Simulation summary

compound & system & method & remark & insertion energy (from the gas phase, negative when bound) [eV] \\
\hline
a-Al$_{2}$O$_{3}$ & one H2 molecule, energetically preferred site in one glass model, centered 2.46 Å from the nearest atom of the unperturbed network, closest approach H–O at 2.15 Å & rev-vdW-DF2 on r²SCAN+rVV10 geometries & not checked against measurements; a learned potential made the glass & 0.02 \\